According to PBEsol ΔSCF on r2SCAN+rVV10 geometries, a surface Cu atom (bonded to 9 Cu, and to Ru of the adsorbate; level with the adsorbate-free surface's top heavy atom) beside reacted tricarbonyl(1,3-cyclohexadiene)ruthenium (split into C8H8O2Ru (on Cu) and CO (on Cu)) on bare Cu(111) surface (coverage 1.14 per nm²) (remark: its lab check passed, but had no case like this; other products may be lower) has a Cu 2p3/2 core-electron binding energy (CEBE) from EF on a scale anchored to one measured line of 932.64 eV and a Cu 2p3/2 chemical shift referenced to the substrate's own Cu 2p3/2 line of -0.17 eV.